- the reaction HCl* → Cl* + H* on Si-terminated PtSi(011) (axes b < a < c) precovered with 6.3 Cl per nm², 1.58 nm² cell: rev-vdW-DF2 (remark: the surface itself rearranges) transition-state Cl–H bond length for the bond being broken 1.74 Å, abs(ν<sub>imag</sub>) at the TS, rigid slab 409 1/cm, total net Bader charge of the adsorbed species in the TS geometry -0.21 e, ZPE correction to E<sub>a</sub>,fwd -0.07 eV